compound & symmetry & system & theory & remark & ¹⁷O principal hyperfine coupling constant (smallest in magnitude) [MHz] & oxygen-17 hyperfine interaction tensor eigenvalue with the middle absolute value [MHz] & ¹⁷O A-tensor eigenvalue of largest magnitude [MHz] & core correction A$_{1c}$ to the ¹⁷O Fermi-contact hyperfine coupling [MHz] \\
\hline
low quartz (silica) & - & chromium atom occupying a silicon lattice site, charge -1, spin 3/2, about C2 symmetry, nucleus: O with 2 Si at 1.61 to 1.63 Å, 4.4 Å from the atom with the most spin, mean of 2 alike & DFT-HSE06 & - & -0.34 & -0.39 & -0.97 & 0.05 \\
monoclinic hafnium oxide & P2$_1$/c, monoclinic & hydrogen–hydrogen complex ($\mathrm{H_{i}}$–$\mathrm{H_{i}}$), charge -1, spin 1/2, about Ci symmetry, nucleus: O with 4 Hf at 2.13 to 2.24 Å, 4.08 Å from the atom with the most spin, mean of 2 alike & DFT-HSE06 & this charge is never the stable one & -2.34 & -2.57 & -4.67 & 0.28 \\